DFT results

crystal  space group  method  d<sub>avg</sub> (Se site to first-shell neighbours) [Å]
Ga<sub>2</sub>Al<sub>2</sub>Te<sub>3</sub>Se<sub>3</sub>  Cm  rVV10  2.596
Ac<sub>4</sub>N<sub>2</sub>Se<sub>3</sub>  C2/m  GGA-PBEsol  3.260
InAlSe3  Cc  HSE  2.509
Se  C2/m  r²SCAN+D3(BJ)  2.159
NaSe<sub>2</sub>F<sub>2</sub>  C2/m  r²SCAN  2.154
N<sub>2</sub>Se<sub>3</sub>O  Cc  r²SCAN+D3(BJ)  1.743
SnWMoSe<sub>6</sub>  Cm  r²SCAN+rVV10  2.600
Y2BiSbSe6  Pm  r²SCAN  2.925
Nb2Se5  C2/c  r²SCAN  2.601
MgBe2Se3  Cc  r²SCAN  2.295
HgBiOSe  C2  r²SCAN  2.535
BiSb<sub>3</sub>Se<sub>6</sub>  Pm  rVV10  2.974
AgAl<sub>2</sub>Se<sub>3</sub>I  Cm  r²SCAN  2.488